4H-PbI2 [P63mc], sheet, 1 monolayer / rev-vdW-DF2 / electron affinity: 3.98 eV
YGa4 [Imma] / GGA-PBEsol / energy of formation: -0.47 eV/atom